Simulation summary

rev-vdW-DF2 predicts that dissociation of adsorbed Si2 into 2 adsorbed Si atoms on Ru(0001) has a dTS(Si–Si) of the breaking bond of 3.73 Å, a TS imaginary mode frequency with a frozen slab (absolute value) of 75 cm^-1, a net adsorbate charge at the transition state from Bader analysis of 0.93 e and a ZPE(TS) − ZPE(reactant state) of 0.00 eV.

r²SCAN+rVV10//rev-vdW-DF2 gives the Al(C2H5)3* + CuCl* → Al(C2H5)3Cl* + Cu* step on the (001) surface of θ-CuAl2 with Al termination (remark: the same calculation in rev-vdW-DF2 missed its lab check; further bonds break past the saddle) an activation energy relative to the separately adsorbed reactants of 0.59 eV.